Calculated properties

## Cu2HgSiSeTe3(0 1 0) [Cm], thickness t = 4.3 Å
r2SCAN results
mean distance to the nearest neighbour: 2.437 Å
distance between the film's outermost nuclei: 4.206 Å
shortest distance between two atoms: 2.335 Å